With r2SCAN, we obtain for La3CoGa3 (space group C2/m) a V/N of 24.4 Å3/atom.

Calculations on RbKPuBr6 (rubidium potassium plutonium bromide) (space group Cc, monoclinic) with r2SCAN+U yield a nearest-neighbour bond length d(Pu–Br) of 2.76 Å, a nearest-neighbour bond length d(K–Br) of 3.39 Å and a nearest-neighbour bond length d(Rb–Br) of 3.46 Å.

Calculations on La<sub>2</sub>ZnAs<sub>4</sub> (space group I-4m2) with r2SCAN yield a V<sub>zz</sub> at the La nucleus of -6.30 ×10²¹ V/m², an asymmetry parameter η of the La EFG tensor of 0.87, a modulus of the lanthanum nuclear quadrupole coupling e²Qq/h of 31.4 MHz, a highest pure quadrupole resonance frequency of lanthanum of 6.18 MHz, a V<sub>zz</sub> at the Zn nucleus of -0.11 ×10²¹ V/m² and an asymmetry parameter η of the Zn EFG tensor of 0.00.

With r2SCAN+rVV10, we obtain for C<sub>2</sub>H<sub>9</sub>NO<sub>6</sub>P<sub>2</sub> (space group P-1) an elastic stiffness C24 of -5.6 GPa, an elastic stiffness C25 of -1.6 GPa, an elastic stiffness C26 of -0.9 GPa, an elastic stiffness C34 of 0.7 GPa, an elastic stiffness C35 of -1.0 GPa and an elastic stiffness C36 of 1.8 GPa.